First-principles data

According to MACE-MPA-0 (machine-learned potential), ZnMg4Se2Te3 (space group I-4m2) has a volume of 30.4 Å³/atom.